individual Ag adatom on Cu(100) at +1.5% (tensile) in-plane biaxial strain / r²SCAN+rVV10 / distance to the nearest Cu atom (at its lowest site) 2.57 Å / height above the clean surface's outermost atom (at its lowest site) 1.81 Å / Bader charge (at its lowest site) -0.06 e / magnitude of its Hirshfeld spin moment (at its lowest site) 0.00 μB